Simulation summary

With HSE, we obtain for RbNbO3 in R3m a computed direct gap Eg^dir of 4.85 eV.
Calculations on SnCaAs in Pnma with r²SCAN yield a mass density of 4.94 g/cm^3, an energy relative to competing phases of 153 meV per atom, a cohesive energy Ec of 3.45 eV atom⁻¹ and a total density of states (TDOS) at EF of 0.27 per eV per atom.
With r²SCAN, we obtain for Ca4Li2Si2O9 in I-42m an E_f of -3.1 eV atom⁻¹.
With r²SCAN+rVV10, we obtain for SrMg2Cd2 in I4/mmm a bandwidth of hyperbolic dispersion of 0.00 eV, a CIELAB chroma of 11, a CIELAB L* of 86, a CIE a* of -3, a b* color value (+ yellow, − blue) of 11 and a lowest principal plasma energy of 6.26 eV.
With r²SCAN, we obtain for AlInTe3 in Cc a mass density of 4.94 g/cm^3, an energy relative to competing phases of 10 meV per atom and a cohesive energy Ec of 3.06 eV atom⁻¹.
Calculations on CuCsO2 in Cmcm with HSE yield a computed direct gap Eg^dir of 3.28 eV.
Calculations on Zr2CaBaO6 in Imm2 with r²SCAN yield an E_f of -3.6 eV atom⁻¹.
With HSE06, on the structure from r²SCAN, of the electrons alone, at long wavelengths, we obtain for K2ZrB2O6 in R-3m a birefringence at the HSE06 level of 0.154 and a refractive index from the HSE06 hybrid functional of 1.709.